Computed values

| formula | space group | system | functional | volume [Å3/atom] |
|---|---|---|---|---|
| CdNi8O16Zn3 | P-4m2, tetragonal | - | PBE+U | 10.6 |
| Co7Ge6Zr4 | Im-3m, cubic | under uniaxial strain of +3% in the [001] direction | PBE | 14.6 |
| AlAs3Ga2 | P3m1, trigonal | P3m1-ordered, unlike-pair fraction 17% | PET-MAD-S 1.6 (machine-learned potential) | 22.9 |
| MnO2Zn | Cm, monoclinic | - | PBEsol | 12.1 |
| Al2LuO6Sc | P4/mmm, tetragonal | - | PBEsol | 9.6 |
| SnGeP2 | I-42d | - | PBE | 23.9 |
| L12 scandium trialuminide | - | at a pressure of 12 GPa | r2SCAN | 15.4 |
| ordered MnSi0.25Ge0.75 | R3, rhombohedral | - | PET-OMat-S (machine-learned potential) | 13.2 |